Simulation summary

hydroxylated monoclinic HfO2(-111), with 2.3 terminal OH and 2.3 bridging OH per nm², surface Hf atom (bonded to 7 O, and to N of the adsorbate; 1.9 Å below the adsorbate-free surface's top heavy atom) beside reacted W(NtBu)2(NMe2)2 (turned into C12H31N4OW (with OH from the slab, on Hf and O)), coverage 0.57 per nm² by PBEsol ΔSCF on r2SCAN+rVV10 geometries (remark: its lab check passed, but had no case like this; its calibration, in a metal, may not carry over; other products may be lower; less sure for a transition metal in a compound) → binding energy Eb of the hafnium 4f7/2 level with respect to the vacuum level of the surface without adsorbates (calibrated to one measured line) 21.09 eV